Simulation summary

When AlIn₃PAsSb₂ [Cm, No. 8] is calculated with MS2 (remark: doubtful: it includes the strain energy of another functional's geometry), the enthalpy of mixing ΔH_mix from the I-42m end members In₄PAsSb₂ and Al₄PAsSb₂ is 2.388 meV per atom.